{"compound": "Cu2CdGeTeS3", "space_group": "Cm", "system": "Li on Cd's site", "method": "the study of a defect (r2SCAN, against HSE06's band edges)", "defect's formation energy in mid-gap, under the growth that favours it [eV]": 0.25, "defect's formation energy in mid-gap on its cheapest site, under the growth that favours it [eV]": 0.25}
{"compound": "AgBS2", "space_group": "I-42d", "system": "antimony-for-sulfur substitution (Sb_S)", "method": "the study of a defect (r2SCAN, against HSE06's band edges)", "defect's formation energy in mid-gap, under the growth that favours it [eV]": 2.37}
{"compound": "Y3IrO6", "space_group": "R-3", "system": "iron-for-iridium substitution (Fe_Ir)", "method": "the study of a defect (r2SCAN, against HSE06's band edges)", "defect's formation energy in mid-gap, under the growth that favours it [eV]": -0.65}
{"compound": "CaZnSi3O8", "space_group": "P-1", "system": "magnesium interstitial (Mg_i)", "method": "the study of a defect (r2SCAN, against HSE06's band edges)", "defect's formation energy in mid-gap, under the growth that favours it [eV]": 2.08, "interstitial's formation energy in mid-gap, from its element [eV]": -1.03}
{"compound": "alpha-trisilicon tetranitride", "system": "chromium-for-silicon substitution (Cr_Si)", "method": "the study of a defect (r2SCAN, against HSE06's band edges)", "defect's formation energy in mid-gap, under the growth that favours it [eV]": 1.66}
{"compound": "ordered Mg0.5Zn0.5SiAs2", "space_group": "I-4", "system": "rhodium-for-silicon substitution (Rh_Si)", "method": "the study of a defect (r2SCAN, against HSE06's band edges)", "defect's formation energy in mid-gap, under the growth that favours it [eV]": 2.63, "defect's formation energy in mid-gap on its cheapest site, under the growth that favours it [eV]": 2.63}
{"compound": "Ca3Mg2Cu2P4", "space_group": "P-3m1", "system": "interstitial copper (Cu_i)", "method": "the study of a defect (r2SCAN, against HSE06's band edges)", "defect's formation energy in mid-gap, under the growth that favours it [eV]": 1.83, "interstitial's formation energy in mid-gap, from its element [eV]": 1.83}
{"compound": "Zr3SnO8", "space_group": "P-43m", "system": "chlorine interstitial (Cl_i)", "method": "the study of a defect (r2SCAN, against HSE06's band edges)", "defect's formation energy in mid-gap, under the growth that favours it [eV]": 6.18, "interstitial's formation energy in mid-gap, from its element [eV]": 4.98}
{"compound": "ordered BeSnAs0.5P1.5", "space_group": "C2", "system": "hydrogen interstitial (H_i)", "method": "the study of a defect (r2SCAN, against HSE06's band edges)", "defect's formation energy in mid-gap, under the growth that favours it [eV]": 1.79}
{"compound": "β-cadmium diphosphide", "space_group": "P43212", "system": "nickel interstitial (Ni_i)", "method": "the study of a defect (r2SCAN, against HSE06's band edges)", "defect's formation energy in mid-gap, under the growth that favours it [eV]": 1.48, "interstitial's formation energy in mid-gap, from its element [eV]": 0.74}
{"compound": "YSc3O6", "space_group": "P21/m", "system": "cadmium-for-scandium substitution (Cd_Sc)", "method": "the study of a defect (r2SCAN, against HSE06's band edges, with one trapped carrier's self-interaction removed)", "defect's formation energy in mid-gap, under the growth that favours it [eV]": 0.20}
{"compound": "La3Cu3Bi4", "space_group": "I-43d", "system": "iron interstitial (Fe_i)", "method": "the study of a defect (r2SCAN+rVV10, against HSE06's band edges)", "defect's formation energy in mid-gap, under the growth that favours it [eV]": 2.81, "interstitial's formation energy in mid-gap, from its element [eV]": 2.81}
{"compound": "X2-scandium monosilicate", "space_group": "C2/c", "system": "chlorine interstitial (Cl_i)", "method": "the study of a defect (r2SCAN, against HSE06's band edges)", "defect's formation energy in mid-gap, under the growth that favours it [eV]": 2.84, "interstitial's formation energy in mid-gap, from its element [eV]": 1.64}
{"compound": "Na3Ca3AlP4", "space_group": "P63mc", "system": "zinc-for-aluminum substitution (Zn_Al)", "method": "the study of a defect (r2SCAN, against HSE06's band edges)", "defect's formation energy in mid-gap, under the growth that favours it [eV]": 0.08}
{"compound": "CuAu-ordered In0.5Ga0.5Sb", "system": "vanadium-for-indium substitution", "method": "the study of a defect (r2SCAN+rVV10, against HSE06's band edges)", "defect's formation energy in mid-gap, under the growth that favours it [eV]": 1.27}
{"compound": "tetragonal silicon(IV) sulfide", "system": "palladium-for-silicon substitution (Pd_Si)", "method": "the study of a defect (r2SCAN, against HSE06's band edges)", "defect's formation energy in mid-gap, under the growth that favours it [eV]": 2.05}
{"compound": "YGG (YGG)", "system": "interstitial oxygen (O_i)", "method": "the study of a defect (r2SCAN, against HSE06's band edges)", "defect's formation energy in mid-gap, under the growth that favours it [eV]": 3.11, "interstitial's formation energy in mid-gap, from its element [eV]": 2.01}
{"compound": "aluminium tantalate", "space_group": "C2/m", "system": "magnesium interstitial (Mg_i)", "method": "the study of a defect (r2SCAN, against HSE06's band edges, with one trapped carrier's self-interaction removed)", "defect's formation energy in mid-gap, under the growth that favours it [eV]": -0.56, "interstitial's formation energy in mid-gap, from its element [eV]": -2.56}
{"compound": "ordered PbZr0.6Ti0.4O3", "space_group": "Cm", "system": "bismuth-for-zirconium substitution (Bi_Zr)", "method": "the study of a defect (r2SCAN, against HSE06's band edges)", "defect's formation energy in mid-gap, under the growth that favours it [eV]": 0.74}
{"compound": "Ag2CuPS4", "space_group": "I-4", "system": "interstitial N", "method": "the study of a defect (r2SCAN, against HSE06's band edges)", "defect's formation energy in mid-gap, under the growth that favours it [eV]": 3.05, "interstitial's formation energy in mid-gap, from its element [eV]": 2.02}
{"compound": "ordered MgTe0.8Se0.2", "space_group": "P3m1", "system": "copper-for-magnesium substitution (Cu_Mg)", "method": "the study of a defect (r2SCAN+rVV10, against HSE06's band edges)", "defect's formation energy in mid-gap, under the growth that favours it [eV]": 0.39}
{"compound": "Al2GeTe", "space_group": "I-42d", "system": "tellurium vacancy (V_Te)", "method": "the study of a defect (r2SCAN, against HSE06's band edges)", "defect's formation energy in mid-gap, under the growth that favours it [eV]": 2.85}
{"compound": "LuBiO4", "space_group": "P4/nbm", "system": "chlorine interstitial (Cl_i)", "method": "the study of a defect (r2SCAN, against HSE06's band edges)", "defect's formation energy in mid-gap, under the growth that favours it [eV]": 4.35, "interstitial's formation energy in mid-gap, from its element [eV]": 2.72}
{"compound": "Ag2CdSiSe3S", "space_group": "Cm", "system": "scandium-for-silicon substitution (Sc_Si)", "method": "the study of a defect (r2SCAN+rVV10, against HSE06's band edges)", "defect's formation energy in mid-gap, under the growth that favours it [eV]": 1.16, "defect's formation energy in mid-gap on its cheapest site, under the growth that favours it [eV]": 1.16}